Task: estimate the r²SCAN+rVV10 on rescaled rev-vdW-DF2 geometries result for a single Mo_Al defect in the first atomic layer of IrAl(110) (Al/Ir termination) (remark: the same calculation in rev-vdW-DF2 missed its lab check on pure metals).
Answer: Mo_Al defect formation energy with chemical potentials from solid Mo and solid Al 2.46 eV and energy change on moving the impurity to this site from an equivalent site 4.4 Å below the surface -1.32 eV

Q: What does BEEF-vdW on rescaled rev-vdW-DF2 geometries give for Ta substituting for one Ni atom at a depth of 2.1 Å in Al/Ni-terminated NiAl(110) (remark: the same calculation in rev-vdW-DF2 missed its lab check on pure metals)?
A: The Ta_Ni defect formation energy (μ_Ta from solid Ta, μ_Ni from ferromagnetic bulk Ni) is 2.38 eV and the energy change on moving the impurity to this site from an equivalent site 4.2 Å below the surface is -0.14 eV.

Q: What does BEEF-vdW on rescaled rev-vdW-DF2 geometries give for Mg in place of one Rh atom 4.3 Å below the Al/Rh-terminated RhAl(110) surface (remark: the same calculation in rev-vdW-DF2 missed its lab check on pure metals)?
A: The Mg_Rh defect formation energy with chemical potentials from solid Mg and solid Rh is 2.73 eV.

Task: estimate the RPBE on rescaled rev-vdW-DF2 geometries result for Cu(110) with one Cu atom 1.2 Å below the surface replaced by Ag (remark: the same calculation in rev-vdW-DF2 missed its lab check on pure metals).
Answer: Ag_Cu defect formation energy with chemical potentials from solid Ag and solid Cu 0.25 eV and energy change on moving the impurity to this site from an equivalent site 3.7 Å below the surface -0.16 eV

Q: What does BEEF-vdW on rescaled rev-vdW-DF2 geometries give for Ru(10-11) with one Ru atom 2.3 Å below the surface replaced by Ge (remark: the same calculation in rev-vdW-DF2 missed its lab check on pure metals)?
A: The Ge_Ru defect formation energy with chemical potentials from solid Ge and solid Ru is 0.37 eV and the energy change on moving the impurity to this site from an equivalent site 4.4 Å below the surface is 0.16 eV.

Q: What does r²SCAN+rVV10 on rescaled rev-vdW-DF2 geometries give for Cu in place of one Si atom in the top plane of the Ru/Si-terminated CsCl-type RuSi(110) surface (remark: the same calculation in rev-vdW-DF2 missed its lab check on pure metals)?
A: The Cu_Si defect formation energy with chemical potentials from solid Cu and solid Si is 1.52 eV and the energy change on moving the impurity to this site from an equivalent site 4.2 Å below the surface is 0.08 eV.

Q: What does rev-vdW-DF2 give for Mo(110) with one Mo atom 2.1 Å below the surface replaced by Ir (remark: this method missed its lab check on pure metals)?
A: The Ir_Mo defect formation energy with chemical potentials from solid Ir and solid Mo is 0.37 eV and the energy change on moving the impurity to this site from an equivalent site 4.4 Å below the surface is 0.04 eV.

Q: What does BEEF-vdW on rescaled rev-vdW-DF2 geometries give for Mg in place of one Ta atom 4.2 Å below the Si-terminated TaSi2(10-12) surface (remark: the same calculation in rev-vdW-DF2 missed its lab check on pure metals)?
A: The Mg_Ta defect formation energy with chemical potentials from solid Mg and solid Ta is 2.91 eV.

Task: estimate the RPBE on rescaled rev-vdW-DF2 geometries result for Ni in place of one W atom 1.2 Å below the Si-terminated tetragonal WSi2(112) surface (remark: the same calculation in rev-vdW-DF2 missed its lab check on pure metals).
Answer: E_sub (Ni replacing W, vs. solid W and FM solid Ni) 0.69 eV and energy change on moving the impurity to this site from an equivalent site 5.1 Å below the surface -0.60 eV

Task: estimate the rev-vdW-DF2 result for Hf in place of one W atom 4.6 Å below the W(100) surface (remark: this method missed its lab check on pure metals).
Answer: Hf_W defect formation energy with chemical potentials from solid Hf and solid W 0.16 eV

Task: estimate the r²SCAN+rVV10 on rescaled rev-vdW-DF2 geometries result for one Ag atom filling a single Ni vacancy 4.0 Å beneath the Ni/Si-terminated (111) facet of NiSi (axes b < a < c) (remark: the same calculation in rev-vdW-DF2 missed its lab check on pure metals).
Answer: Ag_Ni defect formation energy (μ_Ag from solid Ag, μ_Ni from ferromagnetic bulk Ni) 2.52 eV

Task: estimate the RPBE on rescaled rev-vdW-DF2 geometries result for P in place of one Rh atom in the top plane of the Rh(100) surface (remark: the same calculation in rev-vdW-DF2 missed its lab check on pure metals).
Answer: energy change on replacing one rhodium atom with phosphorus drawn from gaseous PH3 less 3/2 H2, the removed atom going to solid rhodium -1.35 eV and energy change on moving the impurity to this site from an equivalent site 3.7 Å below the surface -1.46 eV

Task: estimate the r²SCAN+rVV10 on rescaled rev-vdW-DF2 geometries result for Al in place of one Si atom 3.8 Å below the Co/Si-terminated CoSi2(110) surface (remark: the same calculation in rev-vdW-DF2 missed its lab check on pure metals).
Answer: Al_Si defect formation energy with chemical potentials from solid Al and solid Si 0.16 eV

Q: What does r²SCAN+rVV10 on rescaled rev-vdW-DF2 geometries give for substitutional O at the Al site 5.5 Å below the Al-terminated γ-TiAl(110) surface (indices of the four-atom cell, O relaxes off the site) (remark: the same calculation in rev-vdW-DF2 missed its lab check on pure metals; the slab may have a lower magnetic state)?
A: The formation energy of substitutional O on the Al site relative to H2O(g) − H2(g) and Al(s) is 0.47 eV.

Task: estimate the RPBE on r²SCAN geometries result for Ir on Ta's site in amorphous Ru50Ta50 (mean over sites) (remark: not checked against measurements; a learned potential made the glass; only 2 sites gave a value).
Answer: formation energy of the substitutional atom, bulk Ir and Ta references -0.18 eV

Q: What does BEEF-vdW on rescaled rev-vdW-DF2 geometries give for As in place of one N atom in the top plane of the N-terminated ε-TaN(10-11) surface (As relaxes off the site) (remark: the same calculation in rev-vdW-DF2 missed its lab check on pure metals; metastable, as the impurity lies lower away from the site)?
A: The substitution energy (As taken from gaseous AsH3 minus 3/2 H2, N returned to gaseous NH3 minus 3/2 H2) is -0.50 eV and the energy change on moving the impurity to this site from an equivalent site 4.8 Å below the surface is -4.97 eV.

Task: estimate the RPBE on rescaled rev-vdW-DF2 geometries result for a single Nb_Al defect in the first atomic layer of Al3Sc(111) (Al/Sc termination) (remark: the same calculation in rev-vdW-DF2 missed its lab check on pure metals).
Answer: Nb_Al defect formation energy with chemical potentials from solid Nb and solid Al 1.45 eV and energy change on moving the impurity to this site from an equivalent site 4.9 Å below the surface 0.38 eV

Task: estimate the r²SCAN+rVV10 on rescaled rev-vdW-DF2 geometries result for Cu in place of one Ru atom 4.2 Å below the Al/Ru-terminated RuAl(110) surface (remark: the same calculation in rev-vdW-DF2 missed its lab check on pure metals; the slab may have a lower magnetic state).
Answer: Cu_Ru defect formation energy with chemical potentials from solid Cu and solid Ru 0.30 eV

Task: estimate the RPBE on rescaled rev-vdW-DF2 geometries result for substitutional Mo on one Si site 0.6 Å below the Si-terminated C54-TiSi2(111) surface (axes a < b < c) (remark: the same calculation in rev-vdW-DF2 missed its lab check on pure metals; the clean surface is partly reconstructed).
Answer: Mo_Si defect formation energy with chemical potentials from solid Mo and solid Si 2.07 eV and energy change on moving the impurity to this site from an equivalent site 4.4 Å below the surface 0.51 eV

Q: What does BEEF-vdW on rescaled rev-vdW-DF2 geometries give for Ta_Si in MoSi2(112) (tetragonal phase, Si termination, depth 2.5 Å) (remark: the same calculation in rev-vdW-DF2 missed its lab check on pure metals)?
A: The Ta_Si defect formation energy with chemical potentials from solid Ta and solid Si is 1.25 eV and the energy change on moving the impurity to this site from an equivalent site 4.4 Å below the surface is -0.35 eV.

Task: estimate the rev-vdW-DF2 result for W_Si in PtSi(011) (Si termination, depth 1.9 Å) (axes b < a < c) (remark: this method missed its lab check on pure metals).
Answer: W_Si defect formation energy with chemical potentials from solid W and solid Si 3.10 eV and energy change on moving the impurity to this site from an equivalent site 5.1 Å below the surface -0.47 eV

Task: estimate the BEEF-vdW on rescaled rev-vdW-DF2 geometries result for one O atom filling a single Co vacancy 0.9 Å beneath the Co/Si-terminated (100) facet of CoSi (O relaxes off the site) (remark: the same calculation in rev-vdW-DF2 missed its lab check on pure metals; the clean slab may be magnetic).
Answer: substitutional incorporation energy of O from H2O gas, with H2 released and the displaced Co placed in ferromagnetic solid Co 0.68 eV

Task: estimate the PBEsol on r²SCAN geometries result for Cu_Ta in a-Ta50C25N25 (mean over sites) (remark: not checked against measurements; a learned potential made the glass).
Answer: formation energy of the substitutional atom, bulk Cu and Ta references 2.07 eV

Q: What does RPBE on rescaled rev-vdW-DF2 geometries give for Ti in place of one Si atom in the top plane of the Si-terminated MnP-type RhSi(011) surface (axes b < a < c) (remark: the same calculation in rev-vdW-DF2 missed its lab check on pure metals)?
A: The Ti_Si defect formation energy with chemical potentials from solid Ti and solid Si is 0.76 eV and the energy change on moving the impurity to this site from an equivalent site 4.2 Å below the surface is -0.33 eV.